According to GGA-PBEsol, a neutral Au-on-Ag antisite in Pd2AuAgSn4 in P2/m (32-atom cell, from the pure elements) has a defect formation enthalpy ΔHf of -0.44 eV.